With r2SCAN+rVV10, we obtain for tetragonal indium tin telluride InSn2Te4 (space group #122) a nearest-neighbour In–Te distance of 2.87 angstrom and a nearest-neighbour Sn–Te distance of 3.01 angstrom.
Calculations on cubic magnesium copper antimonide MgCu4Sb (space group #216) with r2SCAN yield a minimum Cu–Cu interatomic distance of 2.48 angstrom, a nearest-neighbour Mg–Cu distance of 2.92 angstrom and a nearest-neighbour Cu–Sb distance of 2.93 angstrom.
With r2SCAN, we obtain for Y2NbIr3 (space group P63/mmc) a nearest-neighbour Nb–Ir distance of 2.66 angstrom and a nearest-neighbour Y–Ir distance of 3.02 angstrom.
Calculations on triclinic cobalt aluminum fluoride CoAlF6 (space group #2) with r2SCAN+U yield a nearest-neighbour Al–F distance of 1.79 angstrom and a nearest-neighbour Co–F distance of 1.90 angstrom.
Calculations on HfWZn4 (space group F-43m) with r2SCAN yield a minimum Zn–Zn interatomic distance of 2.48 angstrom, a nearest-neighbour Hf–Zn distance of 2.93 angstrom and a nearest-neighbour W–Zn distance of 2.93 angstrom.
With r2SCAN, we obtain for orthorhombic intermetallic TiPdAu2 (space group #59) a minimum Au–Au interatomic distance of 2.73 angstrom and a nearest-neighbour Ti–Pd distance of 2.74 angstrom.
Calculations on tetragonal intermetallic Zr2NiRu (space group #123) with r2SCAN yield a nearest-neighbour Zr–Ni distance of 2.78 angstrom and a nearest-neighbour Zr–Ru distance of 2.81 angstrom.
With r2SCAN+rVV10, we obtain for monoclinic C5H9N2O4P (space group #4) a nearest-neighbour H–O distance of 1.01 angstrom, a nearest-neighbour H–N distance of 1.02 angstrom, a nearest-neighbour C–H distance of 1.08 angstrom, a nearest-neighbour C–N distance of 1.33 angstrom and a nearest-neighbour P–O distance of 1.51 angstrom.